Calculated properties

CaCuGeH [P4/nmm]; HSE06 (remark: doubtful: it includes the strain energy of another functional's geometry); formation energy -0.35 eV/atom
zinc-blende MnN [F-43m, no. 216]; r2SCAN; volume per atom 9.5 Å^3/atom